Simulation summary

At the GGA-PBEsol level, MoO3·H2O (space group P21) shows a magnetization M of 0.00 μB/atom.

At the r²SCAN level, MgZnF4 (space group P21/c) shows a magnetization M of 0.00 μB/atom.

According to r²SCAN, BaCu2S2 (space group I4/mmm) has a magnetization M of 0.00 μB/atom.

At the r²SCAN level, K1 Pb2 Tb1 Tl4 (space group I4/mmm, No. 139) (remark: 4f moments left out) shows a magnetization M of 0.00 μB/atom.

At the r2SCAN+U level, Na2ZnCoF6 (space group C2/m) (remark: the magnetic order is undecided) shows a magnetization M of 0.30 μB/atom.

At the r²SCAN level, Co2 Nb3 Re1 (space group P4/mmm, No. 123) shows a magnetization M of 0.62 μB/atom.

At the r²SCAN level, Cu2 Na4 O1 Te2 (space group I4/mmm, No. 139) shows a magnetization M of 0.00 μB/atom.

At the r²SCAN level, N7 Si5 (space group P-1, No. 2) shows a magnetization M of 0.00 μB/atom.

According to r2SCAN+rVV10, Hf2 O8 Si1 Ti1 (space group I-4m2, No. 119) has a magnetization M of 0.00 μB/atom.

At the r²SCAN level, Cs2 O5 Te2 (space group Imm2, No. 44) shows a magnetization M of 0.00 μB/atom.

At the r²SCAN level, Li2ZnMo2N4 (space group R3m) shows a magnetization M of 0.00 μB/atom.

At the r2SCAN+rVV10 level, NaCl-type scandium monosulphide shows a magnetization M of 0.00 μB/atom.

According to HSE06, Au1 Na2 P1 (space group Cmcm, No. 63) has a magnetization M of 0.00 μB/atom.

According to r2SCAN+U, F4 Fe1 H1 (space group Imma, No. 74) has a magnetization M of 0.00 μB/atom.

According to r²SCAN, La1 Rh1 Si1 (space group P2_13, No. 198) has a magnetization M of 0.00 μB/atom.

At the r²SCAN level, Al2 Ca1 N2 (space group P6_3/mmc, No. 194) shows a magnetization M of 0.00 μB/atom.

According to r2SCAN+rVV10, Ba3B2Se6 (space group R-3c) has a magnetization M of 0.00 μB/atom.

According to r²SCAN, B6 Zr1 (space group Pm-3m, No. 221) has a magnetization M of 0.00 μB/atom.

At the r2SCAN+rVV10 level, CsLiMoO4 (caesium lithium molybdate) (space group Cm, No. 8) shows a magnetization M of 0.00 μB/atom.

At the GGA-PBE level, Al2 In1 Lu1 (space group P4/mmm, No. 123) shows a magnetization M of 0.00 μB/atom.

According to r2SCAN+rVV10, Zr3N2S (space group P63/mmc) has a magnetization M of 0.00 μB/atom.

At the r²SCAN level, Sn1 Sr3 Te4 (space group I4/mmm, No. 139) shows a magnetization M of 0.00 μB/atom.

According to r²SCAN, B2 Ba1 F2 O3 (space group P321, No. 150) has a magnetization M of 0.00 μB/atom.

At the r²SCAN level, P4 Rh2 Sr1 (space group I4/mmm, No. 139) shows a magnetization M of 0.00 μB/atom.

At the HSE06 level, Hf1 O8 W3 (space group P3m1, No. 156) shows a magnetization M of 0.00 μB/atom.

According to HSE06, Zn2As2O7 (zinc pyroarsenate) (space group C2/m, No. 12) has a magnetization M of 0.00 μB/atom.

At the r²SCAN level, ZnCN2 (zinc carbodiimide) (space group P3_121, No. 152) shows a magnetization M of 0.00 μB/atom.

According to r2SCAN+rVV10, CsSnBr3 (caesium tin bromide) (space group Cmc2_1, No. 36) has a magnetization M of 0.00 μB/atom.

According to r²SCAN, Pd3 S4 Yb1 (space group Pm-3n, No. 223) (remark: the magnetic order is undecided) has a magnetization M of 0.05 μB/atom.

According to r²SCAN, Be7 N6 Si1 (space group Pmn2_1, No. 31) has a magnetization M of 0.00 μB/atom.

At the GGA-PBEsol level, In2 Pd1 Te3 (space group R-3m, No. 166) shows a magnetization M of 0.00 μB/atom.

According to r²SCAN, Cd1 K1 Tl1 (space group Imma, No. 74) has a magnetization M of 0.00 μB/atom.